First-principles data

Formula	Case	Functional	Remark	Quadrupole coupling C_Q of ¹⁷O [MHz]	Field-gradient asymmetry η
amorphous InGaZnO₄ (a-InGaZnO₄)	O atom (bonded to 1 In, 1 Ga and 1 Zn; 3.06 Å from the defect) (the lower in coupling of 2 such) at an O vacancy holding one H (charge -1; as H on metal; the missing O was bonded to 2 In and 2 Zn; nearest metals Zn at 1.8 Å, Zn at 2.0 Å, In at 2.1 Å, In at 2.6 Å and Zn at 3.8 Å)	DFT (r2SCAN)	such values missed their lab check; a learned potential made the glass; it may ionize in a larger cell; metals trap two of the electrons, and in HSE06 such forms are almost never as stable as charge +1	4.72	0.30